Simulation summary

Crystal & Symmetry & Functional & Result \\
\hline
In$_4$Ga$_2$Sb$_3$As$_3$ & No. 115 & GAM & elastic constant C44 29.91 GPa; Poisson's ratio (Hill average) 0.233; Vickers hardness (empirical estimate) 3.618 GPa; longitudinal speed of sound in a polycrystal 3.685 km/s; transverse speed of sound in a polycrystal 2.175 km/s; elastic Debye temperature 224.9 K \\
TlPtSbO$_6$ & No. 149 & MACE-MPA-0 (machine-learned potential) & elastic constant C44 33.32 GPa; Poisson's ratio (Hill average) 0.293; longitudinal speed of sound in a polycrystal 4.194 km/s; transverse speed of sound in a polycrystal 2.270 km/s; elastic Debye temperature 318.8 K \\
Rb$_2$TiF$_5$ & No. 123 & SevenNet-l3i5 (machine-learned potential) & elastic constant C44 6.60 GPa; Poisson's ratio (Hill average) 0.309; longitudinal speed of sound in a polycrystal 3.061 km/s; transverse speed of sound in a polycrystal 1.609 km/s; elastic Debye temperature 195.1 K \\
CaCoAuSi$_2$ & No. 119 & SevenNet-0 (machine-learned potential) & elastic constant C44 26.77 GPa; Poisson's ratio (Hill average) 0.386; longitudinal speed of sound in a polycrystal 4.331 km/s; transverse speed of sound in a polycrystal 1.869 km/s; elastic Debye temperature 244.4 K \\